Computed values

Crystal & Symmetry & Case & Functional & Result \\
\hline
CuRu$_{63}$ & Fmm2 & - & DFT (PBEsol) & enthalpy of formation 0.02 eV/atom \\
Y$_2$MnSbO$_7$ & #74 & - & r2SCAN meta-GGA & enthalpy of formation -2.81 eV/atom \\
Ag$_{3}$Li & I4/mmm & - & r2SCAN meta-GGA & magnetic moment 0.00 Bohr magnetons per atom \\
SrCuO2 & Cmcm & - & r2SCAN meta-GGA & max. atomic moment 0.50 μ_B; magnetization 0.00 T; ferromagnetic stabilization energy relative to the lowest competing magnetic order -87 meV per magnetic atom \\
Nb$_{5}$ZrC$_{5}$ & Cm & (131) face & RPBE & adsorption energy of atomic nitrogen at the GGA-RPBE level -1.50 eV \\
Tl2ZnF4 & I4/mmm & - & r²SCAN+rVV10 & magnetic moment 0.00 Bohr magnetons per atom \\
Ni$_{2}$NdSrGe$_{4}$ & Amm2 & - & r2SCAN meta-GGA & elastic shear modulus 52 GPa; E 130 GPa \\
NpSc$_{2}$O$_{6}$ & P321 & - & r2SCAN meta-GGA & elastic shear modulus 55 GPa; E 148 GPa \\
AcTe & Fm-3m & - & DFT-LDA & theoretical energy band gap 0.00 eV \\
Zn$_{8}$AsP$_{7}$Se$_{8}$S$_{16}$ & Cm & - & r²SCAN+D4 & elastic shear modulus 17 GPa; E 44 GPa \\
Sc4SiTe3 & P2/c & - & r2SCAN meta-GGA & volume per atom 24.4 Å³ per atom \\
GaBaSiH & P3m1 & - & r2SCAN meta-GGA & elastic shear modulus 42 GPa; E 100 GPa \\